Computed values

compound, space group, case, theory, remark, result
amorphous InGaZnO4, -, "O atom (bonded to 1 In and 2 Ga; 2.61 Å from the defect) at an O vacancy holding one H (charge -1; as H on metal; the missing O was bonded to 2 In and 1 Ga; nearest metals In at 1.9 Å, In at 2.5 Å, Ga at 3.1 Å, Ga at 3.7 Å and Ga at 3.8 Å)", r2SCAN, "such values missed their lab check; a learned potential made the glass; it may ionize in a larger cell; metals trap two of the electrons, and in HSE06 such forms are almost never as stable as charge +1", quadrupole coupling C_Q of ¹⁷O 6.89 MHz; field-gradient asymmetry η 0.05
gaseous MoOS2⁺, -, "doublet, rearranged, cation of: oxodisulfidomolybdenum", ωB97X-D3(BJ), -, Hirshfeld charge on the Mo atom 0.98 e; Hirshfeld charge on the O atom -0.22 e; Hirshfeld charge on each S atom 0.12 e; Hirshfeld spin population on the Mo atom 1.54; Hirshfeld spin population on the O atom 0.00; Hirshfeld spin population on each S atom -0.27
gas-phase dissociative electron attachment e⁻ + Mo(iPr)Cl5 → MoCl5⁻ + iPr, -, -, B2GP-PLYP-D3(BJ)//ωB97X-D3(BJ), not checked against measurements, thermochemical threshold energy at 0 K -3.29 eV
"AlBrCl adsorbate on Al3Ta(110), Al-terminated", -, -, r²SCAN+rVV10//rev-vdW-DF2, the same calculation in rev-vdW-DF2 missed its lab check, "formation energy (against Al(s), HBr(g), HCl(g) and H2(g)) -3.43 eV"
B2 RuSc, Pm-3m, "averaged over orientations, single crystal with fully diffuse surfaces", PBEsol + a Boltzmann size-effect model, not checked against measurements; its bulk resistivity comes from a calculation that missed its lab check, square-wire resistivity at 295 K (5 nm wide) 21.7 μΩ cm; square-wire resistivity at 295 K (10 nm wide) 14.8 μΩ cm; square-wire resistivity at 295 K (20 nm wide) 11.3 μΩ cm; square-wire resistivity at 295 K (50 nm wide) 9.30 μΩ cm
"amorphous multicomponent oxide with In, Ga and Zn cations in a mole ratio of 2:2:1", -, "O atom (bonded to 2 In and 2 Ga at 1.90 to 2.33 Å), defect-free, quenched sample 1", r2SCAN, such values missed their lab check; a learned potential made the glass, quadrupole coupling C_Q of ¹⁷O -1.82 MHz; field-gradient asymmetry η 0.43
InGaZnO4 (R3m) with W on 25% of the In sites (3.1×10²¹ cm⁻³), -, "crystal with Ga and Zn in separate layers, periodic array of neutral dopants, at the undoped r2SCAN lattice, no spin-orbit coupling", LAK on r²SCAN geometries, "not checked against measurements; dopant states pin the Fermi level, so the carrier count is an estimate", "band velocity relative to the undoped band's (corrected for the array's band folding, conduction band, at the level that 0.5 electrons per dopant would reach) 0.96; spectral weight kept by the unfolded band (conduction band, at the level that 0.5 electrons per dopant would reach) 94 %; share of the band on W (conduction band, at the level that 0.5 electrons per dopant would reach) 3.4 %; share of the band on the replaced atom before doping (conduction band, at the level that 0.5 electrons per dopant would reach) 6.1 %"
gas-phase dissociative electron attachment e⁻ + SnMe(NH2)3 → SnMe(NH2)2⁻ + NH2, -, -, B2GP-PLYP-D3(BJ)//ωB97X-D3(BJ), not checked against measurements, thermochemical threshold energy at 0 K 1.32 eV
"initially bare TiN(100), then modified (N replaced by 3 Cl: 1.4 per nm²)", -, "recoil ejection of Cl from the surface, kick along the outward normal to the Cl atom, which has 4 Cl-Ti bonds to the surface and lies 0.95 Å below the highest atom, 0.71 nm² cell at 0 K, one trajectory after a recoil of 4.784 eV", r²SCAN molecular dynamics, the fragment may still share charge with the slab where its flight was stopped, kinetic energy of the Cl along the normal (at 10.17 fs) 4.35 eV; kinetic energy of the Cl along the normal (at 21.81 fs) 3.41 eV; kinetic energy of the Cl along the normal (at 35.2 fs) 2.47 eV; kinetic energy of the Cl along the normal (at 48.24 fs) 1.82 eV; kinetic energy of the Cl along the normal (at 65.08 fs) 1.30 eV; kinetic energy of the Cl along the normal (at 87.53 fs) 0.95 eV
"amorphous multicomponent oxide with In, Ga and Zn cations in a mole ratio of 2:3:1", -, "O atom (bonded to 1 In and 2 Ga; 3.36 Å from the defect) at an O vacancy (charge 0; the missing O was bonded to 2 In and 1 Ga; nearest metals In at 2.2 Å, In at 2.3 Å, Ga at 2.9 Å, In at 3.0 Å and Zn at 3.4 Å)", r2SCAN, "such values missed their lab check; a learned potential made the glass; it may ionize in a larger cell; the sign means little, as η is near 1", quadrupole coupling C_Q of ¹⁷O -5.24 MHz; field-gradient asymmetry η 0.92
"substrate-free ultrathin film of anatase-type TiO2 (parent space group I41/amd, (101) orientation, 4 cation layers)", -, "2×1 cell, with 2 × (O replaced by 2 F) on each face per 39 Å² cell", one-shot HSE06 on r²SCAN+rVV10 orbitals and geometries, not checked against measurements; these methods wrongly put other TiO2 phases below rutile, energy relative to the bulk rutile (P42/mnm) phase and free HF and H2O at 0 K -252.4 meV per cation; energy of the crystal that it was cut from relative to the bulk rutile (P42/mnm) phase -90.5 meV per cation
nitrided SiO2/4H-SiC (polar faces), -, added O atom (bonded to 1 C at 1.43 Å and 1 Si at 1.73 Å with an angle of 123°; 0.6 Å into the amorphous SiO2 from the interface at the C face (000-1) of 4H-SiC) at interstitial O (charge -2; 0.6 Å into the amorphous SiO2 from the interface at the C face (000-1) of 4H-SiC) in a stack, r²SCAN ΔSCF on HSE06 geometries, atoms' shifts narrowly missed their lab check; one small model of the interface; a lower structure may be missing, core-level O 1s binding-energy shift (relative to the mean line inside the amorphous SiO2 without the defect) -2.55 eV
hydrogen-terminated AlN(000-1) surface, -, "reaction Ga(CH3)3(g) + H* → Ga(CH3)2* + CH4(g) (exchange with a surface group; the molecule's C atom bonds to the surface group's H atom, and the rest of the molecule stays on the surface) at a surface N atom, H on three top atoms in four, 1.00 nm² cell", rev-vdW-DF2//r²SCAN+rVV10, not checked against measurements, activation barrier (from the adsorbed state) 1.33 eV; transition-state energy (relative to the separated reactants) -0.17 eV; reverse barrier (from the adsorbed products) 0.68 eV
porous organosilicate glass (SiCOH) with two methyl groups to three Si (modelled as Si27C18O45H54), -, "reaction Si-O + HBr → Si-Br + H-O of one molecule with one Si-O bond, at one 1.62 Å bond picked as typical, with the attacked Si bonded to 3 O and 1 C, and the leaving O to 2 Si at an angle of 141° to the bond", r²SCAN+rVV10, "barely checked against measurements; the glass is a bond-switching model; probably about 0.2 eV too low, to judge by coupled cluster on molecules", transition-state energy (relative to the free gas and the empty glass) 1.09 eV; activation barrier (from the molecule's lowest state beside the bond) 1.43 eV
"aqueous oxidation of the Si-Si bond of SiF-Si at a corner of a ten-atom cage cut from silicon and capped with H, as on a (111) face (a cluster model of silicon) by H2O2", -, "3 further explicit waters, etchant at 1 mol/L, multistep oxidation", LC-ωPBE-D3(BJ)/SMD//B3LYP-D4, this method missed its lab check, "Gibbs energy barrier at 25 °C (largest rise from the reactants or any minimum reached first) 105.4 kJ/mol; log10 of the Eyring rate per bond in s⁻¹ (25 °C, 1 mol/L of etchant) -5.7"
SiI2N(C(CH3)(NCH3))(CH3) adsorbed on Si-terminated CoSi2(111), -, -, rev-vdW-DF2, -, shortest bond from adsorbate N to surface Si 1.89 Å; shortest bond from adsorbate Si to surface Co 2.22 Å; shortest bond from adsorbate Si to surface Si 2.84 Å; longest C-N bond length within the adsorbate 1.47 Å; C-C bond length within the adsorbate 1.50 Å; N-Si bond length within the adsorbate 1.86 Å
a vacancy of O at the 180° domain wall on (010) in polar orthorhombic (Pca21) HfO2, -, "with the tetragonal pattern kept and the polar layers in register, at -1% biaxial strain across the polar axis, charge +2, defect at (0.25, 0.25, 0.25) of the non-polar parent's cell, 4-fold O site, one defect per 53 Å² of wall", r²SCAN+rVV10, "not checked against measurements; uncorrected for its images' field, which can attract the wall", size of its energy difference between the two domains 0.000 eV
gas-phase dissociation InMe(NHMe)⁺ → InMe + NHMe⁺ (rearranged), -, -, ωB97M-V//ωB97X-D3(BJ), not checked against measurements, dissociation energy at 0 K 1.11 eV
"amorphous multicomponent oxide with In, Ga and Zn cations in a mole ratio of 1:3:2", -, "O atom (bonded to 1 In, 2 Ga and 1 Zn; 3.38 Å from the defect) at interstitial H (charge -1; as a hydroxyl; nearest metals Ga at 2.4 Å, Zn at 2.7 Å, Ga at 2.9 Å, In at 3.1 Å and In at 3.2 Å)", r2SCAN, "not checked against measurements; a learned potential made the glass; metals trap two of the electrons, and in HSE06 such forms are almost never as stable as charge +1; includes a lasting rearrangement of the glass; without the cell's charged background, about 0.2 eV higher per unit of positive charge; with the core hole its sign may differ", initial-state O 1s binding-energy shift (relative to its element's mean in the defect-free film) -0.20 eV; initial-state O 1s binding-energy shift (relative to the same atom without the defect) 0.07 eV
"self-trapped holes (peroxide, charge state +2) in amorphous In-Zn-O (In:Zn = 2:1)", -, "on atoms within a few Å of an O site at the top of the valence band, originally bonded to Zn at 1.89 Å, In at 2.05 Å, Zn at 2.10 Å, In at 2.19 Å", HSE06 (relaxed in HSE06), "a learned potential made the glass; not checked against measurements, and a related check on crystals missed; one site in one model; includes a lasting rearrangement of the glass", transition level below conduction band (+2/0) 1.20 eV; transition level below conduction band (+2/+1) 0.85 eV; transition level above valence band (+2/0) 0.86 eV; transition level above valence band (+2/+1) 1.20 eV
gaseous Zn(Me-amd)2, -, "name: bis(N,N'-dimethylacetamidinato)zinc", binary-encounter-Bethe (BEB) theory on Hartree-Fock orbitals with an ωB97M-V threshold, not checked against measurements, peak total electron-impact ionization cross section 31.3 Å²; electron energy at the peak of the ionization cross section 78 eV
Ru thermal ALD process Ru3(CO)12/O2/CH3OH on Ru(0001), -, "doses: 10 Pa for 2 s then 100 Pa for 10 s then 100 Pa for 10 s, with 5 s purges", a mean-field microkinetic model on r²SCAN+rVV10//rev-vdW-DF2 (worse than guessing on published processes), "this model missed its lab check; the model has no sink for the precursor's carbon, so any that stays limits growth; unlimited, CVD-like growth from an endless supply of gas, with solid C favoured", net Ru growth per cycle (200 °C) 86 atoms/nm²; net Ru growth per cycle (300 °C) 22000 atoms/nm²; net Ru growth per cycle (400 °C) 220000 atoms/nm²
neutral Br atom interacting with a neutral Cs atom in vacuum, -, "lowest electronic state found, relative to the separate atoms", scalar-relativistic CCSD(T), not checked against measurements, interaction energy (1.3 Å apart) 82.85 eV; interaction energy (1.4 Å apart) 57.78 eV; interaction energy (1.5 Å apart) 40.50 eV; interaction energy (1.6 Å apart) 28.62 eV; interaction energy (1.8 Å apart) 13.82 eV; interaction energy (2 Å apart) 5.509 eV
"Pca2₁ Hf0.5Zr0.5O2 with 6.25% Sc on cation sites, compensated by vacancies on 1.56% of O sites", -, "stress-free, one quasi-random Hf15Zr15Sc2O63 cell, single domain, axis 1 the long one and 3 along the polarization as counted from fluorite", LDA, not checked against measurements, piezoelectric constant e33 -1.43 C/m²; piezoelectric constant e31 -0.95 C/m²; piezoelectric constant e32 -1.40 C/m²; piezoelectric constant e15 -0.12 C/m²; piezoelectric constant e24 0.74 C/m²
bridged organosilica glass (SiCOH) with 25% CH2 and 75% O bridges (simulated as Si32C16O48H32), -, "reaction Si-O + NH3 → Si-NH2 + H-O of one molecule with one Si-O bond, mean over 3 typical bonds", rev-vdW-DF2 on r²SCAN+rVV10 geometries, "barely checked against measurements; the glass is a bond-switching model; probably about 0.2 eV too low, to judge by coupled cluster on molecules", transition-state energy (relative to the free gas and the empty glass) 1.94 eV; activation barrier (from the molecule's lowest state beside the bond) 2.04 eV
alpha-Al2O3, -, "point defect P_O, neutral, 1 unpaired electron, 1e20 defects/cm³", r²SCAN + T-matrix and Boltzmann transport, this method missed its lab check; leaves out scattering by the defect's spin or reorientation, lattice thermal conductivity at 300 K (perpendicular to c) 29.3 W/(m K); lattice thermal conductivity at 300 K (along c) 29.9 W/(m K)
Si-F cleavage reaction between the OH⁻ anion and halogen-etched silicon in aqueous media (cluster model: Si(SiH3)3-F), -, "no further explicit waters, etchant at 1 mol/L, associative path", r²SCAN-D4/SMD//B3LYP-D4, "this method missed its lab check; with so few waters the separated reactants lie too high, so the etchant seems too reactive", "Gibbs energy of the reactant complex relative to the separated reactants (25 °C) 16.7 kJ/mol; Gibbs energy of the intermediate relative to the separated reactants (adduct, 25 °C) -79.0 kJ/mol; Gibbs energy of the second transition state relative to the separated reactants (Si-F breaks, 25 °C) -47.5 kJ/mol; Gibbs energy of the product complex relative to the separated reactants (25 °C) -76.8 kJ/mol"
clean RuAl(110), -, "Mo atom (in Cl2MoO2; bonded to 2 O and 2 Cl, and to 2 Ru of the surface) of reacted MoO2Cl2 (split into Cl2MoO (on Al and Ru) and O (on Al and Ru)), coverage 1.00 per nm²", PBEsol ΔSCF on r²SCAN+rVV10 geometries, "its lab check passed, but had no case like this; its calibration, in a metal, may not carry over; other products may be lower; less sure for a transition metal in a compound", "core-level Mo 3d5/2 binding energy (from the Fermi level, calibrated to one measured line) 229.19 eV"
electron-induced dipolar dissociation (DD) of an isolated CaH molecule into Ca⁺ and H⁻, -, -, B2GP-PLYP-D3(BJ)//ωB97X-D3(BJ), not checked against measurements, thermochemical threshold energy at 0 K 7.07 eV
bond scission of adsorbed SiF3 that gives SiF2* and F* on iridium (111), -, -, rev-vdW-DF2, this method missed its lab check, activation barrier from the adsorbed reactant 1.54 eV
amorphous SiO2 of low density, -, "one Cl2 molecule, at one cell's bottleneck, in a ring of 8 Si and 8 O atoms, centred 2.86 Å from the nearest atom of the undisturbed glass, closest contact Cl to O 2.93 Å, at the transition state", r²SCAN+rVV10, the glass is a bond-switching model, Bader charge of the molecule 0.01 e; bond length in the molecule 1.976 Å; largest displacement of an atom of the glass 0.19 Å; strain energy of the glass 0.08 eV
neutral In atom interacting with a neutral W atom in vacuum, -, "lowest electronic state found, relative to the separate atoms", scalar-relativistic PBE0, not checked against measurements, interaction energy (0.9 Å apart) 434.8 eV; interaction energy (1 Å apart) 272.8 eV